Computed values

Bi$_{2}$Sr (#11), (11$\bar{2}$) surface by DFT (r2SCAN) => surface energy per unit area 0.46 J m-2
Y2Co3Si (R-3m), (11-26) surface, no spin by DFT (PBEsol) => surface energy per unit area 1.73 J m-2
Mg3ZnS4 (P-43m), (211) surface by DFT (r2SCAN) => surface energy per unit area 0.89 J m-2
AlB2-type hafnium diboride, (10$\bar{1}$1) surface by DFT (r2SCAN) => surface energy per unit area 3.05 J m-2
AlGaZnO$_{4}$ (#63), (201) surface by DFT (r2SCAN) (remark: may be polar) => surface energy per unit area 1.33 J m-2
Sc$_{4}$Te$_{4}$Se (#87), (001) surface by DFT (r2SCAN) => surface energy per unit area 0.34 J m-2
La3Mg7Sn4 (C2/m), (001) surface by r2SCAN+rVV10 => surface energy per unit area 0.95 J m-2
ReUB$_{3}$ (#194), (10$\bar{1}$2) surface by DFT (r2SCAN) => surface energy per unit area 2.95 J m-2
Pb$_{16}$Zn$_{4}$Ti$_{3}$GeNb$_{8}$O$_{48}$ (#8), (001) surface by DFT (r2SCAN) => surface energy per unit area 0.77 J m-2
GaScLa (#129), (001) surface by r2SCAN+rVV10 => surface energy per unit area 0.86 J m-2
AlAcCa (#194), (11$\bar{2}$2) surface by DFT (r2SCAN) => surface energy per unit area 0.91 J m-2
InY$_{3}$O$_{6}$ (#148), (0001) surface by DFT (r2SCAN) => surface energy per unit area 1.45 J m-2